First-principles data

Task: estimate the HSEsol result for Mg3ZnCl8 [P1, triclinic].
Answer: calculated band gap 6.3 eV